| formula | space group | case | lab value | method | remark | result |
|---|---|---|---|---|---|---|
| rhombohedral ordered Zr0.5Ti0.5C | #166 | substitutional phosphorus on the carbon site (PC), 12.5% P-doped | - | PBE | - | density of states within about 0.4 eV of the Fermi level 0.217 states/eV per atom |
| monoclinic ordered ThSe1.5S1.5 | #6 | - | - | rVV10 | - | mean electron mass 0.52 m_e |
| orthorhombic PdNiGeSi (010) | #26 | film 17.8 angstroms in thickness | - | r2SCAN | - | calculated band gap 0.00 eV |
| tetragonal PtCuAl4 | #97 | - | - | PBE | doubtful | density of states within about 0.2 eV of the Fermi level 0.398 states/eV per atom |
| Sn3S4Se2 | - | sheet | - | PBEsol | doubtful | ionization energy 6.12 eV |
| hexagonal ordered WS0.5Se1.5 | #187 | substitutional iodine on the selenium site (ISe) (site 3 of 3), sublattice concentration 1/18 | - | LDA | doubtful: it includes the strain energy of another functional's geometry | substitution energy 1.56 eV |
| NiAs (nickel arsenide) | - | (10-10)-oriented slab, approx. thickness 9 Å, P instead of the outermost As | - | PBEsol | - | mean distance to the nearest neighbour 2.338 Å; height between the outermost atoms 7.662 Å; distance from a replaced site to the nearest atom of the rest of the film 2.301 Å |
| In2GaAl2As5 | R3m | - | - | PET-OMat-S (machine-learned potential) | without LO-TO splitting | top optical phonon 354 cm-1 |
| zircon (ZrSiO4) | - | (110) surface plane, film 7.0 angstroms in thickness | - | PBEsol | - | electron affinity 3.61 eV |
| full-Heusler VFe2Al (110) | - | film 8.0 angstroms in thickness | - | RPBE | doubtful: it includes the strain energy of another functional's geometry | surface energy 2.80 J/m2 |
| monoclinic HfZrS2Se2 | #8 | isolated sheet, 1 layer thick | - | LDA | doubtful | electron affinity 5.58 eV |
| tetragonal CoPtAl2 (110) | #123 | film 4.2 angstroms in thickness | - | PBE | - | net moment 0.14 μB/atom |
| trigonal Cu2InAlO4 | #164 | - | - | PBEsol | - | bulk modulus 156 GPa |
| fcc copper | - | - | bulk modulus 140 GPa (cold-drawn) | LDA | - | bulk modulus 202 GPa |
| trigonal ordered Sn0.25Si0.75 | #156 | substitutional phosphorus on the tin site (PSn), sublattice concentration 1/9 | - | PBE | doubtful: the moment doesn't fit the electron count, so bands are partly filled on this k-mesh | calculated gap between filled and empty levels 0.000 eV |
| TaGe2 | P3212 | neutral C interstitial, 27-atom cell | - | r2SCAN | - | largest shift of a host atom 0.281 Å |
| Ag2F | P-3m1 | - | formation enthalpy -211 kJ/mol (298.15 K) | PBE | doubtful: it includes the strain energy of another functional's geometry | energy of formation -0.62 eV/atom |
| tetragonal ordered Ru2As0.5P0.5 | #99 | substitutional germanium on the arsenic site (GeAs), sublattice concentration 1/4 | - | r2SCAN | - | lattice constant a 3.805 Å; lattice constant c 5.871 Å; mean distance from the doped site to its 9 nearest neighbours 2.596 Å; change in volume per atom -0.109 % |
| rhombohedral MgSiO3 (magnesium metasilicate) | #155 | - | MgSiO3 (enstatite, Pbca): formation enthalpy -1545 kJ/mol, or -3.2019 eV/atom (298 K) | revPBE+D3 | - | energy of formation -2.63 eV/atom |
| trigonal Hf4TiS2Se8 | #156 | neutral titanium antisite on the hafnium site (TiHf) (site 1 of 4), pure-element reservoirs, 45-atom supercell | - | r2SCAN+D3(BJ)-ATM | doubtful: it includes the strain energy of another functional's geometry | defect formation energy 0.79 eV |
| hexagonal ordered In0.5Ga0.5Se | #186 | - | - | PBE+D3 | doubtful: it includes the strain energy of another functional's geometry | energy of formation -0.54 eV/atom |
| monoclinic Hf2CN | #5 | substitutional selenium on the carbon site (SeC) (site 3 of 3), sublattice concentration 1/9 | - | revTPSS | doubtful: it includes the strain energy of another functional's geometry | substitution energy 2.87 eV |
| orthorhombic CrSb2 (chromium diantimonide) | #58 | (010) surface plane, film 16.9 angstroms in thickness | - | PBEsol | - | surface energy 1.07 J/m2 |
| monoclinic Hf3S4Se2 | #8 | isolated sheet, thickness of 2 layers | - | vdW-DF-cx | - | hole mass (harmonic mean over directions) 0.210 m_e |